{"formula": "Ru(0001)–fluorite-structured CaF2(111) interface", "xc": "r²SCAN+rVV10 with HSE06 band edges", "φBn [eV]": 3.52}
{"formula": "ZnO(10-10)/VP interface", "xc": "r²SCAN with HSE06 band edges", "remark": "this method failed its lab check", "φBn [eV]": -0.08, "φBp [eV]": 2.58}
{"formula": "AlGaAs2(110)/Eu interface", "xc": "r²SCAN with HSE06 band edges", "remark": "this method failed a lab check: a barrier's change between two contacts on one III–V crystal; this method failed a lab check: a barrier's change between two nitrides or other such compounds on Si or Ge", "φBn [eV]": 0.66, "φBp [eV]": 1.07}
{"formula": "In0.4375Ga0.5625P/Al0.375Ga0.625As0.9375P0.0625 interface, coherently strained to (001)-oriented GaAs", "xc": "HSE06 + spin-orbit coupling", "conduction-band offset (Al0.375Ga0.625As0.9375P0.0625 minus In0.4375Ga0.5625P) [eV]": 0.142, "valence-band offset (In0.4375Ga0.5625P minus Al0.375Ga0.625As0.9375P0.0625) [eV]": -0.239, "calculated Eg(In0.4375Ga0.5625P) [eV]": 1.955, "calculated Eg(Al0.375Ga0.625As0.9375P0.0625) [eV]": 1.858}
{"formula": "Tl(0001)/ML ZrS2", "xc": "r²SCAN+rVV10 with HSE06 band edges", "remark": "this method failed a lab check: a barrier's change between two contacts, against spectra", "φBn [eV]": 0.278, "φBp [eV]": 1.708}
{"formula": "β-Ga2O3(001)/TiAl3 interface", "xc": "r²SCAN", "interfacial energy σ [J/m²]": -2.01}
{"formula": "MgSe/Hg0.5625Zn0.4375Se interface, coherently strained to (001)-oriented InP", "xc": "HSE06 + spin-orbit coupling", "conduction-band offset (Hg0.5625Zn0.4375Se minus MgSe) [eV]": -1.657, "valence-band offset (MgSe minus Hg0.5625Zn0.4375Se) [eV]": -1.177, "calculated Eg(MgSe) [eV]": 3.524, "calculated Eg(Hg0.5625Zn0.4375Se) [eV]": 0.690}
{"formula": "O-terminated diamond(111)/WB2 interface", "xc": "r²SCAN with HSE06 band edges", "remark": "this method failed its lab check", "φBn [eV]": 3.96, "φBp [eV]": 1.34}
{"formula": "crystalline W3MoN4 on amorphous ZrO2", "xc": "r²SCAN", "remark": "a learned potential made the glass", "vacuum work function of the separated metal slab [eV]": 3.837, "work of separation W_sep without relaxation [J/m²]": 2.564}
{"formula": "cubic Ir(110)/monoclinic ScAl3N4(010) [wurtzite (11-20)]", "xc": "r²SCAN+rVV10", "remark": "this method failed a lab check: work of separation", "ideal work of separation (W_sep) [J/m²]": 3.21}
{"formula": "Hf3Ir/a-ZrO2 interface", "xc": "r²SCAN with HSE06 band edges", "remark": "a learned potential made the glass; doubtful", "φBp [eV]": 4.259}
{"formula": "amorphous SiO2/largely crystalline HfO2 with an oxide layer of 50% Al and 50% Ho, at 10.9×10¹⁴ cations/cm²", "xc": "r²SCAN", "remark": "a learned potential made the glass; this method failed its lab check", "change in threshold voltage [V]": -0.282, "added thickness [angstrom]": 3.296, "relative energy per cation (crystalline oxide = 0) [eV]": 0.136}
{"formula": "In0.75Al0.25As/In0.3125Al0.6875As0.5Sb0.5 interface, coherently strained to (001)-oriented GaP0.0625Sb0.9375", "xc": "HSE06 + spin-orbit coupling", "conduction-band offset (In0.3125Al0.6875As0.5Sb0.5 minus In0.75Al0.25As) [eV]": 0.804, "valence-band offset (In0.75Al0.25As minus In0.3125Al0.6875As0.5Sb0.5) [eV]": -0.166, "calculated Eg(In0.75Al0.25As) [eV]": 0.708, "calculated Eg(In0.3125Al0.6875As0.5Sb0.5) [eV]": 1.347}
{"formula": "hexagonal TaB2(10-11)/trigonal BaZnO2(10-10) Schottky contact", "xc": "r²SCAN+rVV10 with HSE06 band edges", "remark": "this method failed a lab check: a barrier's change between two metals on one substrate", "φBn [eV]": 1.59, "φBp [eV]": 2.39}
{"formula": "body-centered cubic Nb(110)/bixbyite Gd2O3(110)", "xc": "r²SCAN+rVV10", "remark": "this method failed a lab check: work of separation", "ideal work of separation (W_sep) [J/m²]": 1.56}
{"formula": "CuPd(110)–B-type pentoxide-structured Nb2O5(110) interface", "xc": "r²SCAN+rVV10 with HSE06 band edges", "φBn [eV]": 1.45}
{"formula": "AlP(001)/WIr interface", "xc": "r²SCAN", "interfacial energy σ [J/m²]": 1.09}
{"formula": "Pm-3m SmRh(110) on P63mc GaN(10-10)", "xc": "r²SCAN+rVV10", "shortest interatomic distance across the interface [angstrom]": 2.15, "interface dipole barrier [eV]": -0.90}
{"formula": "Cu(001)–HfO2(100) (polar orthorhombic hafnia type) interface", "xc": "r²SCAN+rVV10", "interface spacing [angstrom]": 1.75}
{"formula": "Li (interstitial) at the boundary between the GaAs layer and the underlying Ge(110)", "case": "1.46×10¹⁴ atoms/cm²", "xc": "HSE", "interstitial site energy in the bulk-like region of Ge, referenced to the main interfacial site [eV]": 0.01, "energy difference, interfacial interstitial minus principal interface site [eV]": 0.00, "interstitial energy in the GaAs interior with respect to the main interface site [eV]": 0.10}
{"formula": "tetragonal Mo3B2(100)/orthorhombic Ba3P4(110)", "xc": "r²SCAN+rVV10", "shortest interatomic distance across the interface [angstrom]": 2.34, "interface dipole barrier [eV]": 1.43}
{"formula": "rhombohedral Ca2AsI(10-14)/orthorhombic AlO2H(100)", "xc": "r²SCAN+rVV10 with HSE06 band edges", "valence-band offset (Ca2AsI minus AlO2H) [eV]": 4.28, "conduction-band offset (Ca2AsI minus AlO2H) [eV]": -1.47}
{"formula": "Pt3Ti/a-HfO2 interface", "xc": "r²SCAN", "remark": "a learned potential made the glass; this method failed a lab check: effective work function on HfO₂", "EWF [eV]": 4.584}
{"formula": "cubic ZrIr3(110)/orthorhombic perovskite LaCrO3(100)", "xc": "r²SCAN+rVV10", "shortest interatomic distance across the interface [angstrom]": 2.01, "interface dipole barrier [eV]": -0.12}